formula, symmetry, system, functional, remark, result
BaSr3Si6, Amm2, -, DFT (PBEsol), doubtful: the cell and its end members may not have kept one structure, formation energy referenced to the Cmcm phases of Sr2Si3 and Ba2Si3 -0.399 meV atom⁻¹
Sr4Zn2Sb3P, "Cm, No. 8", -, r2SCAN meta-GGA, -, electron band mass 0.57 m0
PtTe (platinum telluride), "R-3m, No. 166", "Be substitutional on Pt, on 1 of 14 sublattice sites", r2SCAN meta-GGA, -, DOS near E_F (about ±0.4 eV) 0.442 states/eV per atom
Zr2Fe3Si (zirconium iron silicide), "P6_3/mmc, No. 194", -, N12, -, calculated band gap E_g 0.00 eV
PbB2Se4, "I422, No. 97", "(1 0 0) surface plane, d_slab = 3.7 Å", r²SCAN+rVV10, -, EA 4.43 eV
MgTi4InN2 (magnesium titanium indium nitride), "P-6m2, No. 187", "P substitutional on N, on 1 of 8 sublattice sites", AM05, -, DOS near E_F (about ±0.4 eV) 0.587 states/eV per atom
UPt3 intermetallic, "P6_3/mmc, No. 194", "(0001) surface plane, d_slab = 5.0 Å", DFT-LDA, -, net magnetic moment μ 0.36 Bohr magnetons per atom
Pd3Zn2Al2, R-3m, "(0001) surface, 13.6 Å film", r²SCAN-L, doubtful: it includes the strain energy of another functional's geometry, γ_surf 1.14 J m-2
Y3Cu2Al intermetallic, "P4/mmm, No. 123", -, DFT (PBEsol), -, heat of formation -0.29 eV atom⁻¹
W4Te5S3, Cm, -, optPBE-vdW, -, heat of formation -0.34 eV atom⁻¹
YPd5Al2 intermetallic, "Fmmm, No. 69", "Ni substitutional on Al, on 1 of 8 sublattice sites", r2SCAN meta-GGA, -, "c 14.94 angstrom; doped-site bond distance d_avg, averaged over the 12 nearest neighbours 2.671 angstrom; relative variation of the volume per atom -0.607 %"
HfZrAuAg intermetallic, "P4mm, No. 99", "(1 1 0) surface plane, d_slab = 12.2 Å", PET-OMAD-S (machine-learned potential), -, γ_surf 1.60 J m-2
Sc4Pt2AgZn intermetallic, "R-3m, No. 166", "(11-20) surface plane, d_slab = 7.0 Å", AM05, -, electron work function 3.10 eV
RbK4F5 (rubidium potassium fluoride), -, "(110) slab, approx. thickness: 11 Å, orientation: {321} (parent cubic basis)", DFT (PBEsol), -, calculated band gap E_g 4.39 eV
Ni8Sn2Sb (nickel tin antimonide), "Immm, No. 71", "neutral vacant Ni site (10-fold site), supercell size: 33 atoms", BEEF-vdW, -, DOS near E_F (about ±0.4 eV) 0.782 states/eV per atom
RuRh8 intermetallic, "I4/mmm, No. 139", "(1 0 0) surface plane, d_slab = 16.0 Å", WC, doubtful: it includes the strain energy of another functional's geometry, γ_surf 2.95 J m-2
Sn5Ge4Si3, Pm, "neutral Si vacancy (next to 4 Sn), 24-atom cell, from the pure elements", HSE06 hybrid DFT, doubtful: it includes the strain energy of another functional's geometry, E_form 1.25 eV
Sr2ScO3F, "P4/nmm, No. 129", "neutral vacant Sr site (5-fold site), supercell size: 28 atoms", r2SCAN meta-GGA, -, mean radial displacement of the defect's first coordination shell (positive outward) 0.170 angstrom; largest atomic shift in the host crystal 0.222 angstrom
Cs3ReO4 (cesium rhenium oxide), "I-42m, No. 121", "(1 0 0) surface plane, d_slab = 10.1 Å", DFT (PBEsol), -, EA 2.25 eV
ZnSiO3, "Pnc2, No. 30", "(0 1 0) surface plane, d_slab = 7.2 Å", r²SCAN+D3(BJ)-ATM, -, γ_surf 0.89 J m-2
Cr2Ag2SbS6, C2/m, "(010) surface, 16.1 Å film", DFT (PBEsol), -, γ_surf 0.55 J m-2
Hf5In3, P63/mcm, "Zr substituting for Hf (8-fold site), 1 in 20", r²SCAN+SOC, doubtful: it includes the strain energy of another functional's geometry, substitution energy E_sub -0.20 eV
ζ-Cu10Sn3, "P6_3/m, No. 176", "Cd substitutional on Sn, on 1 of 6 sublattice sites", r2SCAN meta-GGA, doubtful, DOS near E_F (about ±0.4 eV) 0.214 states/eV per atom
HfZr4CN4, Imm2, "(010) surface, 4.6 Å film", HSE03, -, electron work function 2.61 eV